crystal	symmetry	case	theory	remark	result	experimental value
Ta7Mo	R-3m	-	PET-OMat-S (machine-learned potential)	-	lowest optical phonon at the zone centre (negative if imaginary) 74.84 cm⁻¹	-
RbKCd2P2	P-3m1	-	HSE	-	calculated band gap 0.98 eV	-
CaPdAs2	P21/m	-	rMGGAC	-	density of states within about 0.4 eV of the Fermi level 0.335 states/eV per atom	-
EuHgPb	P63mc	(10-10) surface, 8.6 Å film	HSE	doubtful: it includes the strain energy of another functional's geometry	surface energy 0.78 J/m²	-
(101̄0)-oriented CaHgSn surface	P6₃mc	8.3 Å thick film	GGA-PBEsol	-	work function 4.16 eV	-
Ti3Ni5	P4/mmm	-	SevenNet-l3i5 (machine-learned potential)	-	shear modulus (Hill average) 44.06 GPa; Young's modulus (Hill average) 122.6 GPa; elastic constant C11 212.3 GPa; elastic constant C12 182.5 GPa; elastic constant C13 153.3 GPa; elastic constant C33 299.9 GPa	-
kyanite (Al₂SiO₅)	-	substitutional Ir impurity at the Si site (Ir_Si) (site 2 of 2), 1/4 substitution	MS-B86bl	doubtful	calculated widest gap near the Fermi level 2.049 eV	undoped Al2SiO5 (kyanite, P-1): band gap 9.4 eV (300 K, normal-incidence specular reflectance)
Fe₃Pt₆MnNi₂	C2/m	-	HSE	not the ground state	net magnetic moment 1.63 μB per atom	-
(110)-oriented Zr₃CAs surface	Cmcm	10.0 Å thick film	r²SCAN	-	work function 3.40 eV	-
K₃H₂F	Immm	-	SCAN+rVV10	-	mean electron effective mass 0.68 electron masses	-
Ba₃MgO	Pm3̄m	substitutional Li impurity at the Mg site (Li_Mg), 1/8 substitution	HSE	doubtful: it includes the strain energy of another functional's geometry	substitution energy 0.24 eV	-
Cu2NiAsS4	I-42m	Co substituting for Cu, 1 in 8	GGA-PBEsol	-	density of states within about 0.4 eV of the Fermi level 0.558 states/eV per atom	-
chalcopyrite zinc silicon phosphide	-	substitutional Rh impurity at the Si site (Rh_Si), 1/8 substitution	r²SCAN	-	lattice constant a 5.380 Å; lattice constant c 10.43 Å; mean distance from the doped site to its 4 nearest neighbours 2.264 Å; change in volume per atom 0.028 %	-
(010)-oriented Pd₅Te surface	C2/m	7.9 Å thick film	GGA-PBEsol	-	work function 4.58 eV	-
CdAl₂S₃Se	P1	-	r2SCAN+rVV10	-	calculated widest gap near the Fermi level 3.112 eV; calculated gap between filled and empty levels 3.112 eV	-
2H-YCuO₂	-	-	HSE	-	calculated smallest direct gap 4.071 eV	-